With ωB97M-V/SMD//B3LYP-D4, we obtain for Ge-Ge cleavage by OH⁻(aq) in SiGe modeled as the GeH(GeH3)(SiH3)-GeH3 cluster (1 M etchant, +3 explicit H2O, direct reaction, no adduct formed) (remark: this method missed its lab check) an electronic energy of the reactant complex relative to the separated reactants of -24.8 kJ/mol, an electronic energy of the first transition state relative to the separated reactants (Ge-O forms, Ge-Ge breaks and H transfer) of 30.2 kJ/mol, an electronic energy of the intermediate relative to the separated reactants (with the bond broken and a new group on the center) of 25.5 kJ/mol, an electronic energy of the second transition state relative to the separated reactants (H transfer) of 67.4 kJ/mol and an electronic energy of the product complex relative to the separated reactants of -3.3 kJ/mol. Calculations on the aqueous cleavage of the Ta-O bond of TaO(OH)2-OTaO(OH)2 (a cluster model of Ta2O5) by acid hydrolysis with H3O⁺ (2 further explicit waters, etchant at 1 mol/L, hydrolysis) with ωB97M-V/SMD//B3LYP-D4 (remark: this method missed its lab check; includes the metal's uptake of water; the metal may hold too few waters; forms with a further bridge, which can be much lower, were left out) yield an electronic energy of the reactant complex relative to the separated reactants of -126.2 kJ/mol, an electronic energy of the transition state relative to the separated reactants (Ta-O breaks) of -59.7 kJ/mol and an electronic energy of the product complex relative to the separated reactants of -92.6 kJ/mol.